Computed values

W5Si3-type V5Si3 by revPBE => net magnetic moment μ 0.00 μ_B/atom